Computed values

Calculations on α-barium dichromate with r2SCAN+U yield a theoretical E$_g$^dir of 2.94 eV and a theoretical band gap in the presence of spin-orbit coupling of 2.93 eV.